Simulation summary

Crystal & Space group & Theory & Mean distance from the Ir site to its 6 nearest neighbours [Å] \\
\hline
monoclinic Ti7IrSi8 & Pm & DFT (PBEsol) & 2.518 \\